When RbKAuAs [Ama2] is calculated with r2SCAN+rVV10, the gold electric field gradient (V_zz) is -51.4 ×10²¹ V/m², the electric field gradient asymmetry η at the gold nucleus is 0.11, the absolute value of the nuclear quadrupole coupling constant of gold is 680 MHz and the highest Au NQR frequency is 341 MHz.
We ran r2SCAN meta-GGA on TiPdCuAu intermetallic [I-4m2, No. 119] and found that its gold electric field gradient (V_zz) is -12.4 ×10²¹ V/m², its electric field gradient asymmetry η at the gold nucleus is 0.00, its absolute value of the nuclear quadrupole coupling constant of gold is 164 MHz and its highest Au NQR frequency is 82.1 MHz.
We ran r2SCAN meta-GGA on Y2Ni4AuAs3 (yttrium nickel gold arsenide) [P-4m2, No. 115] and found that its gold electric field gradient (V_zz) is -5.62 ×10²¹ V/m², its electric field gradient asymmetry η at the gold nucleus is 0.00, its absolute value of the nuclear quadrupole coupling constant of gold is 74.4 MHz and its highest Au NQR frequency is 37.2 MHz.
When La3Pt2Ge4 (lanthanum platinum germanide) [C2/m, No. 12] is calculated with r2SCAN meta-GGA, the platinum electric field gradient (V_zz) is 15.1 ×10²¹ V/m² and the electric field gradient asymmetry η at the platinum nucleus is 0.75.
We ran r2SCAN+rVV10 on BaCaHgP2 [Cmc21] and found that its mercury electric field gradient (V_zz) is 16.9 ×10²¹ V/m², its electric field gradient asymmetry η at the mercury nucleus is 0.67, its absolute value of the nuclear quadrupole coupling constant of mercury is 158 MHz and its highest Hg NQR frequency is 84.6 MHz.
When Sr3Pt2Si2 (strontium platinum silicide) [Immm, No. 71] is calculated with r2SCAN meta-GGA, the platinum electric field gradient (V_zz) is 16.1 ×10²¹ V/m² and the electric field gradient asymmetry η at the platinum nucleus is 0.99.
When TiIrO4 (titanium iridium oxide) [Cmmm, No. 65] is calculated with r2SCAN meta-GGA, the iridium electric field gradient (V_zz) is -21.9 ×10²¹ V/m² and the electric field gradient asymmetry η at the iridium nucleus is 0.54.
We ran r2SCAN meta-GGA on NiPtIn4 [P4/mmm] and found that its platinum electric field gradient (V_zz) is -1.36 ×10²¹ V/m² and its electric field gradient asymmetry η at the platinum nucleus is 0.00.
When Sr2Pt intermetallic [C2/m, No. 12] is calculated with r2SCAN+rVV10, the platinum electric field gradient (V_zz) is -16.0 ×10²¹ V/m² and the electric field gradient asymmetry η at the platinum nucleus is 0.45.
When CaAuP (calcium gold phosphide) [P63/mmc, No. 194] is calculated with r2SCAN meta-GGA, the gold electric field gradient (V_zz) is 52.5 ×10²¹ V/m², the electric field gradient asymmetry η at the gold nucleus is 0.00, the absolute value of the nuclear quadrupole coupling constant of gold is 694 MHz and the highest Au NQR frequency is 347 MHz.
When Y2PtSb (yttrium platinum antimonide) [Amm2, No. 38] is calculated with r2SCAN+rVV10, the platinum electric field gradient (V_zz) is -6.61 ×10²¹ V/m² and the electric field gradient asymmetry η at the platinum nucleus is 0.09.
When RbKHgCl4 [P21/m] is calculated with r2SCAN+rVV10, the mercury electric field gradient (V_zz) is 10.2 ×10²¹ V/m², the electric field gradient asymmetry η at the mercury nucleus is 0.17, the absolute value of the nuclear quadrupole coupling constant of mercury is 95.8 MHz and the highest Hg NQR frequency is 48.1 MHz.
We ran r2SCAN meta-GGA on Y2Pd3PtGe4 (yttrium palladium platinum germanide) [P-4m2, No. 115] and found that its platinum electric field gradient (V_zz) is -5.45 ×10²¹ V/m² and its electric field gradient asymmetry η at the platinum nucleus is 0.00.
We ran r2SCAN meta-GGA on alpha-VIr [Cmmm] and found that its iridium electric field gradient (V_zz) is 5.61 ×10²¹ V/m² and its electric field gradient asymmetry η at the iridium nucleus is 0.62.
We ran r2SCAN meta-GGA on La3Au2Sn2 intermetallic [C2/m, No. 12] and found that its gold electric field gradient (V_zz) is 30.5 ×10²¹ V/m², its electric field gradient asymmetry η at the gold nucleus is 0.35, its absolute value of the nuclear quadrupole coupling constant of gold is 404 MHz and its highest Au NQR frequency is 206 MHz.
When Ti4MnIr intermetallic [P4/mmm, No. 123] is calculated with r2SCAN meta-GGA, the iridium electric field gradient (V_zz) is -12.5 ×10²¹ V/m² and the electric field gradient asymmetry η at the iridium nucleus is 0.00.
We ran r2SCAN meta-GGA on Hf5Rh6Au intermetallic [Immm, No. 71] and found that its gold electric field gradient (V_zz) is -6.24 ×10²¹ V/m², its electric field gradient asymmetry η at the gold nucleus is 0.08, its absolute value of the nuclear quadrupole coupling constant of gold is 82.5 MHz and its highest Au NQR frequency is 41.3 MHz.
When Co3Ir2 intermetallic [R-3m, No. 166] is calculated with r2SCAN meta-GGA, the iridium electric field gradient (V_zz) is 5.10 ×10²¹ V/m², the electric field gradient asymmetry η at the iridium nucleus is 0.00, the absolute value of the nuclear quadrupole coupling constant of iridium is 101 MHz and the highest Ir NQR frequency is 50.3 MHz.
When Y2ZrIr2In3 intermetallic [Amm2, No. 38] is calculated with r2SCAN meta-GGA, the iridium electric field gradient (V_zz) is 27.2 ×10²¹ V/m², the electric field gradient asymmetry η at the iridium nucleus is 0.62, the absolute value of the nuclear quadrupole coupling constant of iridium is 536 MHz and the highest Ir NQR frequency is 285 MHz.
We ran r2SCAN meta-GGA on NiPtAu intermetallic [I4mm, No. 107] and found that its gold electric field gradient (V_zz) is 0.99 ×10²¹ V/m², its electric field gradient asymmetry η at the gold nucleus is 0.00, its absolute value of the nuclear quadrupole coupling constant of gold is 13.1 MHz and its highest Au NQR frequency is 6.55 MHz.
We ran r2SCAN meta-GGA on Y2NiAuAl4 [Amm2] and found that its gold electric field gradient (V_zz) is 15.7 ×10²¹ V/m² and its electric field gradient asymmetry η at the gold nucleus is 0.12.
We ran r2SCAN+rVV10 on BaSrPtSi [R3m] and found that its platinum electric field gradient (V_zz) is 29.7 ×10²¹ V/m², its electric field gradient asymmetry η at the platinum nucleus is 0.00 and its silicon electric field gradient (V_zz) is 0.48 ×10²¹ V/m².
We ran r2SCAN meta-GGA on Ru4AuAl5 [P4/mmm] and found that its gold electric field gradient (V_zz) is -22.2 ×10²¹ V/m², its electric field gradient asymmetry η at the gold nucleus is 0.00, its absolute value of the nuclear quadrupole coupling constant of gold is 293 MHz and its highest Au NQR frequency is 147 MHz.
When CuAuSn3 [P-1] is calculated with r2SCAN meta-GGA, the gold electric field gradient (V_zz) is -6.11 ×10²¹ V/m² and the electric field gradient asymmetry η at the gold nucleus is 0.23.
When LiCa3OsO6 (lithium calcium osmium oxide) [R-3c, No. 167] is calculated with r2SCAN meta-GGA, the lithium electric field gradient (V_zz) is -0.022 ×10²¹ V/m² and the absolute value of the nuclear quadrupole coupling constant of lithium is 0.021 MHz.
We ran r2SCAN meta-GGA on La3Cu3Au2 intermetallic [Cmcm, No. 63] and found that its gold electric field gradient (V_zz) is 29.7 ×10²¹ V/m², its electric field gradient asymmetry η at the gold nucleus is 0.15, its absolute value of the nuclear quadrupole coupling constant of gold is 393 MHz and its highest Au NQR frequency is 197 MHz.
When Pd8PtAu3 intermetallic [P-1, No. 2] is calculated with r2SCAN meta-GGA, the platinum electric field gradient (V_zz) is -5.60 ×10²¹ V/m² and the electric field gradient asymmetry η at the platinum nucleus is 0.07.
We ran r2SCAN meta-GGA on Sr2AuZn4Si3 (strontium gold zinc silicide) [P-4m2, No. 115] and found that its gold electric field gradient (V_zz) is -9.66 ×10²¹ V/m² and its electric field gradient asymmetry η at the gold nucleus is 0.00.
When Rb2HgF5 [C2/c] is calculated with r2SCAN meta-GGA, the mercury electric field gradient (V_zz) is -12.8 ×10²¹ V/m² and the electric field gradient asymmetry η at the mercury nucleus is 0.60.
We ran r2SCAN meta-GGA on Au2PtIn intermetallic [P4/mmm, No. 123] and found that its gold electric field gradient (V_zz) is -13.1 ×10²¹ V/m², its electric field gradient asymmetry η at the gold nucleus is 0.79, its absolute value of the nuclear quadrupole coupling constant of gold is 173 MHz, its highest Au NQR frequency is 94.9 MHz, its platinum electric field gradient (V_zz) is -7.61 ×10²¹ V/m² and its electric field gradient asymmetry η at the platinum nucleus is 0.00.
We ran r2SCAN meta-GGA on Ta3Nb6Pt intermetallic [P21/m, No. 11] and found that its platinum electric field gradient (V_zz) is 8.17 ×10²¹ V/m² and its electric field gradient asymmetry η at the platinum nucleus is 0.45.
When Li4AlIrO6 (lithium aluminum iridium oxide) [C2, No. 5] is calculated with r2SCAN meta-GGA, the iridium electric field gradient (V_zz) is -26.9 ×10²¹ V/m² and the electric field gradient asymmetry η at the iridium nucleus is 0.38.